Simulation summary

According to ωB97X-D3(BJ), gaseous MoO2Cl(NH2) (name: amidochlorodioxomolybdenum) has a Hirshfeld charge on the Mo atom of 0.91 e, a Hirshfeld charge on each O atom of -0.34 e, a Hirshfeld charge on the Cl atom of -0.20 e and a Hirshfeld charge on the amido ligand of -0.04 e.
According to r2SCAN+rVV10 + harmonic transition-state theory on rescaled rev-vdW-DF2 geometries and vibrations, penetration of atomic hydrogen into the silicon-terminated (111) surface of NiSi2 (θ_H = 2.0 atoms/nm², lowest surface minimum → lowest subsurface minimum ≤ 2.58 Å deep, tunneling excluded) (remark: not checked against measurements) has a log10 of the rate constant in s⁻¹ (200 °C) of -7.8, a log10 of the rate constant in s⁻¹ (300 °C) of -4.2 and a log10 of the rate constant in s⁻¹ (400 °C) of -1.6.
According to r2SCAN+rVV10, Rh_4 cluster on the clean ZrN(100) surface (most stable configuration found, no reaction with the surface) (remark: this method missed its lab check; the program warned about an electronic state) has an energy to detach one atom as an isolated adatom of 0.50 eV.
According to ωB97M-V//ωB97X-D3(BJ), the gas-phase dissociative ionization e⁻ + AlH3(NCMe) → AlH2(NCMe)⁺ + H + 2 e⁻ (NCMe: acetonitrile) (remark: not checked against measurements) has a thermochemical threshold energy at 0 K of 8.79 eV.
According to RPBE//rev-vdW-DF2, MoOI2 adsorbed on Si-terminated Mo3Si(110) (remark: the same calculation in rev-vdW-DF2 missed its lab check) has an adsorption energy (negative if bound) of -2.82 eV and a formation energy (against Mo(s), HI(g), H2O(g) and H2(g)) of -2.39 eV.
At the r2SCAN+rVV10 level, a rearranged form of hydroxylated hexagonal La2O3(0001), with OH, after replacing 2.5 OH per nm² by Br (1.20 nm² cell) (remark: a rebuilt layer, which a real surface needn't reach) shows a mean Bader charge (added Br bonded to 3 La) of -0.76 e and a mean Br-La bond length (added Br bonded to 3 La) of 3.248 Å.
According to r2SCAN+rVV10//rev-vdW-DF2, the elementary step CHNH* + * → CNH* + H* on Al3Ta(110) with Al termination (remark: not checked against measurements) has a reaction energy (each species adsorbed separately) of 1.05 eV.
According to PBEsol on rescaled r2SCAN geometries, a freestanding 1.21-nm-thick (100)-oriented thin film of niobium arsenide (NbAs) (space group I41md) (7-atomic-layer film with current flowing along [010] at 300 K) (remark: not checked against measurements; functionals differ widely on its moments) has a ballistic conductance per width (Fermi level shifted by -0.2 eV) of 5.14 G₀/nm, a ballistic conductance per width (Fermi level shifted by -0.1 eV) of 5.79 G₀/nm, a ballistic conductance per width (Fermi level shifted by +0.1 eV) of 3.06 G₀/nm and a ballistic conductance per width (Fermi level shifted by +0.2 eV) of 2.95 G₀/nm.
At the binary-encounter-Bethe (BEB) theory on Hartree-Fock orbitals with an ωB97M-V threshold level, gaseous mmp (name: 1-methoxy-2-methyl-2-propoxyl radical) (remark: not checked against measurements) shows an electron-impact ionization rate coefficient (Maxwellian electrons, kT = 2 eV) of 2.2e-16 m³/s, an electron-impact ionization rate coefficient (Maxwellian electrons, kT = 3 eV) of 1.9e-15 m³/s, an electron-impact ionization rate coefficient (Maxwellian electrons, kT = 5 eV) of 1.4e-14 m³/s and an electron-impact ionization rate coefficient (Maxwellian electrons, kT = 10 eV) of 8.8e-14 m³/s.
According to B2GP-PLYP-D3(BJ)//ωB97X-D3(BJ), gaseous Mo(MeCp)(NO)⁻ (quartet, anion of: (methylcyclopentadienyl)(nitrosyl)molybdenum) (remark: the doublet is spin-contaminated, so the true gap may differ much; spin-contaminated) has an electronic energy of the doublet relative to the quartet of 0.27 eV.
According to transition-state theory on RPBE//r2SCAN+rVV10, the reaction CH3* + H* → CH4(g) (recombinative desorption) at an adatom and the nearest rest atom (Si-CH3 and Ge-H) on otherwise adsorbate-free Si(111)-2×2 with adatoms (lateral cell area of 1.54 nm²) (remark: r2SCAN+rVV10 missed its lab check on barriers) has a log10 of the rate constant of crossing the barrier in s⁻¹ (400 °C) of -5.0, a log10 of the rate constant of crossing the barrier in s⁻¹ (600 °C) of -0.2, a log10 of the rate constant of crossing the barrier in s⁻¹ (800 °C) of 2.8 and a log10 of the rate constant of crossing the barrier in s⁻¹ (1000 °C) of 4.9.
At the r2SCAN+rVV10//rev-vdW-DF2 level, the reaction CH3C(CH2)C(CH2)CH2* + O* → CH3C(CH)C(CH2)CH2* + OH* on Ru(10-15) (remark: not checked against measurements) shows a reaction energy (each species adsorbed separately) of 0.27 eV.
At the r²SCAN level, AlN (wurtzite), Lu content 33.3% of cation sites (unstressed, one Al32Lu16N48 SQS, uniform polarity inversion across the flat-layer hexagonal state) (remark: the same calculation in r2SCAN+rVV10 missed its lab check; real films switch at far lower fields) shows an intrinsic coercive field from the path's steepest slope (forward) of 20.3 MV/cm and an intrinsic coercive field from the path's steepest slope (backward) of 20.4 MV/cm.
According to HISS, Re on Zr's site in monoclinic ZrO2 (space group P21/c) (net spin 1 μB at charge -4 and 0 μB at charge -5) (remark: one charge is never the lowest (negative U); an unsure charge correction; such values missed their lab check) has a relaxation energy (charge -4, from the geometry of charge -5) of 0.84 eV, a Huang Rhys factor (charge -4, from the geometry of charge -5) of 19, an effective phonon energy (charge -4, along the -4/-5 configuration coordinate) of 35 meV, a relaxation energy (charge -5, from the geometry of charge -4) of 0.79 eV, a Huang Rhys factor (charge -5, from the geometry of charge -4) of 18 and an effective phonon energy (charge -5, along the -4/-5 configuration coordinate) of 35 meV.
At the HSE level, Na on Al's site in α-Al2O3 (space group R-3c) (in its lowest form at each charge) (remark: the supercell may bias an open shell's anisotropy; not checked against measurements) shows a transition level above the valence band top at a hydrostatic volume change of -1.5% (-1/-2) of 1.538 eV, a transition level above the valence band top at a hydrostatic volume change of +1.5% (-1/-2) of 1.516 eV, a transition level above the valence band top at -2% biaxial strain in the (001) plane (-1/-2) of 1.559 eV, a transition level above the valence band top at +2% biaxial strain in the (001) plane (-1/-2) of 1.295 eV, a transition level above the valence band top at -1% strain under uniaxial stress along [100] in the most favourable orientation (-1/-2) of 1.551 eV and a transition level above the valence band top at +1% strain under uniaxial stress along [100] in the most favourable orientation (-1/-2) of 1.514 eV.
At the r²SCAN level, V_O in a-InGaZnO4 (cooling rate 3 K/ps) (model 3 (168 atoms/cell)) (remark: a learned potential made the glass; not checked against measurements) shows a mean energy over all O sites, relative to the most stable form found (charge +2, each only locally relaxed) of 1.45 eV and a standard deviation of the energy over all O sites (charge +2, each only locally relaxed) of 0.71 eV.
At the r2SCAN+rVV10 level, the reaction Hf(NEtMe)4 → Hf(NEtMe)3* + NEtMe* (Hf(NEtMe)4 = tetrakis(ethylmethylamido)hafnium) at a full inhibitor layer of 3-hexyne (bound by hexyne → C6H9* + ½ H2; 2.7 per nm²) on clean Cu(111) surface (slab cell with a surface area of 1.48 nm²) (remark: an unconfirmed saddle) shows a reacting Hf-N distance at the transition state of 3.34 Å and a reacting N-Cu distance at the transition state of 2.06 Å.
At the r2SCAN with spin–orbit coupling + Boltzmann transport level, Ru2B3 (space group P63/mmc) (remark: the same calculation in r2SCAN missed its lab check) shows a phonon-limited resistivity at 295 K (along a) of 4.27 μΩ cm, a phonon-limited resistivity at 295 K (along c) of 8.53 μΩ cm and a phonon-limited resistivity at 295 K (averaged over directions) of 5.12 μΩ cm.
At the PBEsol ΔSCF on r2SCAN+rVV10 geometries level, a Ta atom (bonded to 5 O) of gaseous pentaethoxotantalum (Ta(OEt)5) (isolated-molecule calculation) (remark: its lab check passed, but lacked some of these elements; less sure for a transition metal in a compound) shows a core-level Ta 4f7/2 binding-energy shift (relative to Ta bonded to 5 Cl in gaseous TaCl5) of -2.63 eV.
At the ωB97M-V//ωB97X-D3(BJ) level, the gas-phase dissociative electron attachment e⁻ + CoF(OH) → Co(OH)⁻ + F (remark: not checked against measurements) shows a thermochemical threshold energy at 0 K of 4.24 eV.
At the r2SCAN+rVV10 level, polar orthorhombic (Pca21) Hf0.5Zr0.5O2 with Ti on 6.25% of the cation sites (clamped to the polar phase's (001) plane at -3% biaxial strain, in its own lowest orientation, one quasi-random Hf15Zr15Ti2O64 cell) shows a volume per cation site of 32.76 Å³ and a mean in-plane stress (positive if tensile) of -4.6 GPa.
At the HSE level, a zinc-for-lead substitution in tetragonal lead titanate (space group P4mm) (each chemical potential set to the energy per atom of the pure element) (remark: not checked against measurements) shows a formation energy with Fermi level in mid gap of 0.18 eV, a most stable charge with Fermi level in mid gap of 0.00 e and a formation energy with Fermi level at valence band top (charge 0) of 0.18 eV.
At the r²SCAN level, an unsaturated bond on Ge coordinated by three O atoms close to where nitrided GeO2 meets the Ge(001) surface (5.1 Å into the amorphous GeO2 from interface 1, total charge 0, reaction: Ge• + H2 → Ge-H + H) (remark: one path at one site in one model; not checked against measurements) shows an energy of the initial state relative to the neutral dangling bond alone and H2 in the gas of 0.06 eV and a reaction energy from separated reactants to separated products of 1.09 eV.
According to PBEsol on r2SCAN+rVV10 geometries, a free-standing (101) film of 8 cation layers cut from monoclinic (P21/c) Hf0.5Zr0.5O2 (Hf and Zr in alternate planes, bare) (remark: not checked against measurements) has a surface energy (mean of both faces) of 1.7 J/m2, an energy relative to the bulk monoclinic (P21/c) phase of 537.7 meV per cation and a magnitude of the difference between its faces' vacuum levels of 0.01 eV.